{"compound": "monoclinic HfO2", "space_group": "P21/c", "system": "interstitial Ru, net spin 2 μB at charge +4 and 1 μB at charge +3", "method": "HSE06 hybrid DFT", "remark": "an unsure charge correction", "configuration-coordinate difference ΔQ between the q = +4 and q = +3 equilibrium geometries [amu^½ Å]": 2.22, "largest atom displacement on changing charge state, +4/+3 [Å]": 0.12}